Benchmark for Na2SbF5 (P212121)

Density. Calculations give 3.59 g/cm³ with r2SCAN. Experiment gives 3.541 g/cm³ (orthorhombic, X-ray).